We ran HSE06 on W on In's site next to Zn on Ga's site in InGaZnO4 (P2/m) (Ga and Zn ordered in rows, charge 0, spin 1, on the In site with 6 O at a mean 2.19 Å, about Cs symmetry, nucleus: O with 1 Zn at 2.02 Å, 1 W at 2.03 Å and 2 In at 2.21 to 2.23 Å, 2.03 Å from the atom with the most spin, mean of 2 alike) (remark: sensitive to the k-mesh) and found that its isotropic ¹⁷O hyperfine coupling a is -1.92 MHz, its axial ¹⁷O hyperfine coupling b (A∥ = a + 2b) is -2.44 MHz, its quadrupole coupling eQVzz/h of ¹⁷O is 0.89 MHz, its field-gradient asymmetry η is 0.51, its net spin on the atom (in its Voronoi cell) is 0.046 electrons and its net p spin on the atom (in its PAW sphere) is 0.001 electrons.

When a Sr_Hf-Sr_Hf pair in HfO₄Zr (Pc, no. 7) (polar orthorhombic phase, Hf and Zr in alternate (001) planes, charge -1, spin 1/2, about C1 symmetry, nucleus: O with 1 O at 2.06 Å, 2 Hf at 2.16 to 2.28 Å and 2 Zr at 2.16 to 2.38 Å, 2.06 Å from the atom with the most spin) is calculated with DD-PBE0 on HSE06 geometries (remark: this charge is never the stable one), the isotropic ¹⁷O hyperfine coupling a is -74.4 MHz, the axial ¹⁷O hyperfine coupling b (A∥ = a + 2b) is -60.8 MHz, the quadrupole coupling eQVzz/h of ¹⁷O is -5.72 MHz and the net spin on the atom (in its Voronoi cell) is 0.369 electrons.

When a Vac_O-As_Ge pair in tetragonal GeO₂ (charge 0, spin 1/2, about Cs symmetry, nucleus: O with 2 Ge at 1.83 to 1.92 Å and 1 As at 1.97 Å, 1.92 Å from the atom with the most spin) is calculated with PBEsol on HSE06 geometries (remark: this charge is never the stable one), the isotropic ¹⁷O hyperfine coupling a is -17.5 MHz, the axial ¹⁷O hyperfine coupling b (A∥ = a + 2b) is -14.4 MHz, the quadrupole coupling eQVzz/h of ¹⁷O is 7.14 MHz and the net spin on the atom (in its Voronoi cell) is 0.086 electrons.

When F on O's site next to F on O's site in MgO (Fm-3m) (charge +1, spin 1/2, about D2h symmetry, nucleus: O with 6 Mg at 2.10 Å, 4.77 Å from the atom with the most spin, mean of 2 alike) is calculated with HSE06 (remark: this charge is never the stable one), the isotropic ¹⁷O hyperfine coupling a is -13.7 MHz, the axial ¹⁷O hyperfine coupling b (A∥ = a + 2b) is -0.29 MHz, the quadrupole coupling eQVzz/h of ¹⁷O is -0.40 MHz, the field-gradient asymmetry η is 0.84, the net spin on the atom (in its Voronoi cell) is 0.004 electrons and the net s spin on the atom (in its PAW sphere) is 0.001 electrons.

When Si on Hf's site next to Sr on Hf's site in monoclinic HfO2 (P21/c) (charge -1, spin 1/2, about C1 symmetry, nucleus: O with 1 O at 2.08 Å and 3 Hf at 2.10 to 2.16 Å, with the most spin) is calculated with PBEsol on HSE06 geometries (remark: this charge is never the stable one), the isotropic ¹⁷O hyperfine coupling a is -55.5 MHz, the axial ¹⁷O hyperfine coupling b (A∥ = a + 2b) is -73.1 MHz, the quadrupole coupling eQVzz/h of ¹⁷O is -5.84 MHz and the net spin on the atom (in its Voronoi cell) is 0.457 electrons.

When a Ti_Zr-F_O pair in monoclinic O₂Zr (charge 0, spin 1/2, on the O site with 3 Zr at a mean 2.09 Å, about C1 symmetry, nucleus: O with 2 Zr at 2.05 to 2.06 Å and 1 Ti at 2.08 Å, 2.08 Å from the atom with the most spin) is calculated with HSE06, the isotropic ¹⁷O hyperfine coupling a is 2.23 MHz, the axial ¹⁷O hyperfine coupling b (A∥ = a + 2b) is -0.81 MHz, the quadrupole coupling eQVzz/h of ¹⁷O is 0.90 MHz, the field-gradient asymmetry η is 0.15, the net spin on the atom (in its Voronoi cell) is -0.001 electrons and the net p spin on the atom (in its PAW sphere) is -0.007 electrons.

When a Cuᵢ-Hf_Si pair in α-quartz O₂Si (P3₂21, no. 154) (charge +2, spin 1/2, about C1 symmetry, nucleus: O with 1 Si at 1.67 Å, 1 Cu at 1.89 Å and 1 Hf at 2.02 Å, 1.89 Å from the atom with the most spin) is calculated with HSE06, the isotropic ¹⁷O hyperfine coupling a is -29.7 MHz, the axial ¹⁷O hyperfine coupling b (A∥ = a + 2b) is -12.3 MHz, the quadrupole coupling eQVzz/h of ¹⁷O is 4.40 MHz, the field-gradient asymmetry η is 0.38, the net spin on the atom (in its Voronoi cell) is 0.065 electrons and the net s spin on the atom (in its PAW sphere) is 0.004 electrons.

When C on Al's site next to F on O's site in α-Al2O3 (R-3c) (charge +1, spin 1/2, about C1 symmetry, nucleus: O with 1 C at 1.40 Å and 3 Al at 1.98 to 2.19 Å, 1.4 Å from the atom with the most spin) is calculated with DD-PBE0 on HSE06 geometries, the isotropic ¹⁷O hyperfine coupling a is -17.0 MHz, the axial ¹⁷O hyperfine coupling b (A∥ = a + 2b) is -13.3 MHz, the quadrupole coupling eQVzz/h of ¹⁷O is -9.07 MHz and the net spin on the atom (in its Voronoi cell) is 0.064 electrons.

We ran PBEsol on HSE06 geometries on Li on Ga's site next to Zn on Ga's site in beta-Ga2O3 (C2/m) (charge 0, spin 1/2, on the Ga site with 4 O at a mean 1.84 Å and the Ga site with 4 O at a mean 1.84 Å, about C1 symmetry, nucleus: O with 2 Ga at 1.85 to 1.96 Å and 1 Zn at 1.94 Å, 2.28 Å from the atom with the most spin) and found that its isotropic ¹⁷O hyperfine coupling a is -58.0 MHz, its axial ¹⁷O hyperfine coupling b (A∥ = a + 2b) is -54.7 MHz, its quadrupole coupling eQVzz/h of ¹⁷O is 1.98 MHz and its net spin on the atom (in its Voronoi cell) is 0.344 electrons.

When a Zn_Al-O_N pair in AlN (charge +1, spin 1/2, about Cs symmetry, nucleus: O with 3 Al at 1.88 to 1.91 Å and 1 Zn at 2.15 Å, part of the defect, 3.34 Å from the atom with the most spin) is calculated with PBEsol on HSE06 geometries, the isotropic ¹⁷O hyperfine coupling a is 1.20 MHz, the axial ¹⁷O hyperfine coupling b (A∥ = a + 2b) is -0.64 MHz, the quadrupole coupling eQVzz/h of ¹⁷O is 0.70 MHz and the net spin on the atom (in its Voronoi cell) is 0.002 electrons.

When an Y_Ti-N_O pair in anatase (O₂Ti) (charge +1, spin 1/2, about Cs symmetry, nucleus: O with 3 Ti at 1.91 to 1.99 Å, 2.7 Å from the atom with the most spin, mean of 2 alike) is calculated with HSE06, the isotropic ¹⁷O hyperfine coupling a is -4.82 MHz, the axial ¹⁷O hyperfine coupling b (A∥ = a + 2b) is -2.79 MHz, the net spin on the atom (in its Voronoi cell) is 0.016 electrons, the net s spin on the atom (in its PAW sphere) is 0.001 electrons and the net p spin on the atom (in its PAW sphere) is 0.013 electrons.

When a Sb_Sn-Ga_Sn pair in rutile O₂Sn (P4₂/mnm, no. 136) (charge +1, spin 1/2, about Cs symmetry, nucleus: O with 1 Ga at 1.99 Å and 2 Sn at 2.07 Å, 2.8 Å from the atom with the most spin, mean of 2 alike) is calculated with HSE06, the isotropic ¹⁷O hyperfine coupling a is -3.38 MHz, the axial ¹⁷O hyperfine coupling b (A∥ = a + 2b) is -4.72 MHz, the quadrupole coupling eQVzz/h of ¹⁷O is 6.62 MHz, the field-gradient asymmetry η is 0.09, the net spin on the atom (in its Voronoi cell) is 0.025 electrons and the net s spin on the atom (in its PAW sphere) is 0.001 electrons.

When Ge on Y's site next to Si on Y's site in cubic Y2O3 (Ia-3) (charge +1, spin 1/2, on the Y site with 6 O at a mean 2.28 Å and the Y site with 6 O at a mean 2.28 Å, about C1 symmetry, nucleus: O with 1 Ge at 1.89 Å and 3 Y at 2.37 to 2.47 Å, 1.89 Å from the atom with the most spin) is calculated with DD-PBE0 on HSE06 geometries (remark: this charge is never the stable one), the isotropic ¹⁷O hyperfine coupling a is -64.6 MHz, the axial ¹⁷O hyperfine coupling b (A∥ = a + 2b) is -17.1 MHz, the quadrupole coupling eQVzz/h of ¹⁷O is -5.04 MHz and the net spin on the atom (in its Voronoi cell) is 0.107 electrons.

When La on Zr's site next to a vacancy of O in ZrSiO4 (I41/amd) (charge 0, spin 1/2, about Cs symmetry, nucleus: O with 1 Si at 1.61 Å, 1 Zr at 2.18 Å and 1 La at 2.31 Å, 5.7 Å from the atom with the most spin) is calculated with HSE06 (remark: this charge is never the stable one), the isotropic ¹⁷O hyperfine coupling a is -6.03 MHz, the axial ¹⁷O hyperfine coupling b (A∥ = a + 2b) is -0.71 MHz, the quadrupole coupling eQVzz/h of ¹⁷O is -2.81 MHz, the field-gradient asymmetry η is 0.48, the net spin on the atom (in its Voronoi cell) is 0.004 electrons and the net s spin on the atom (in its PAW sphere) is 0.001 electrons.